r2SCAN gives Ir on Al's site in wurtzite AlN [P63mc] (remark: the spin is unsure) a number of unpaired electrons per defect of charge +2 of 0.0, a number of unpaired electrons per defect of charge +1 of 1, a number of unpaired electrons per defect of charge 0 of 2, a number of unpaired electrons per defect of charge -1 of 3, a number of unpaired electrons per defect of charge -2 of 2 and a number of unpaired electrons per defect of charge -3 of 1. r2SCAN+rVV10 predicts that H on Se's site in 2H-MoSe2 [P63/mmc] (remark: the spin is unsure) has a number of unpaired electrons per defect of charge +1 of 0.0, a number of unpaired electrons per defect of charge 0 of 1, a number of unpaired electrons per defect of charge -1 of 2, a μ_H in the PAW sphere at defect charge state q = 0 of -0.01 μB and a μ_H in the PAW sphere at defect charge state q = -1 of -0.02 μB. r2SCAN gives W in an interstitial position (Wᵢ) in zirconium(IV) silicate (ZrSiO₄) [I4₁/amd, tetragonal] (remark: the spin is unsure; a lower state may be missing) a number of unpaired electrons per defect of charge +6 of 0.0, a number of unpaired electrons per defect of charge +5 of 1, a number of unpaired electrons per defect of charge +2 of 2, a number of unpaired electrons per defect of charge +1 of 1, a number of unpaired electrons per defect of charge 0 of 0.0 and a number of unpaired electrons per defect of charge -1 of 1. r2SCAN+rVV10 predicts that Ta in an interstitial position (Taᵢ) in indium monophosphide (InP) (remark: the spin is unsure; a lower state may be missing) has a number of unpaired electrons per defect of charge +4 of 1. r2SCAN gives Al-site Ag (Ag(Al)) in ordered In₀.₁₂₅Al₀.₈₇₅N [Cm, monoclinic] (chemically ordered alloy, 2a site, 4 N neighbors, mean bond length 1.91 Å) (remark: the spin is unsure) a number of unpaired electrons per defect of charge 0 of 2, a number of unpaired electrons per defect of charge -1 of 1 and a number of unpaired electrons per defect of charge -2 of 0.0. r2SCAN predicts that interstitial Fe in beta-Ga2O3 [C2/m] (remark: a lower state may be missing) has a number of unpaired electrons per defect of charge +5 of 3, a number of unpaired electrons per defect of charge +4 of 2, a number of unpaired electrons per defect of charge +3 of 5, a number of unpaired electrons per defect of charge +2 of 4, a number of unpaired electrons per defect of charge +1 of 3 and a μ_Fe in the PAW sphere at defect charge state q = +5 of 2.57 μB. r2SCAN+rVV10 predicts that Si in an interstitial position (Siᵢ) in h-boron nitride [P6₃/mmc, hexagonal] (remark: the spin is unsure; a lower state may be missing) has a number of unpaired electrons per defect of charge +2 of 0.0, a number of unpaired electrons per defect of charge +1 of 1, a number of unpaired electrons per defect of charge 0 of 2, a number of unpaired electrons per defect of charge -1 of 1, a number of unpaired electrons per defect of charge -2 of 0.0 and a number of unpaired electrons per defect of charge -3 of 1. r2SCAN gives F-site B (B(F)) in rhombohedral yttrium oxide fluoride [R-3m, rhombohedral] (remark: the spin is unsure) a number of unpaired electrons per defect of charge +4 of 0.0, a number of unpaired electrons per defect of charge +2 of 0.0, a number of unpaired electrons per defect of charge +1 of 1, a number of unpaired electrons per defect of charge 0 of 2, a number of unpaired electrons per defect of charge -2 of 2 and a number of unpaired electrons per defect of charge -3 of 1.